Simulation summary

- CoNiGa2 (space group P4/mmm): r2SCAN mean atoms-in-molecules (AIM) charge on Co -0.32 e, mean atoms-in-molecules (AIM) charge on Ni -0.34 e, mean atoms-in-molecules (AIM) charge on Ga 0.33 e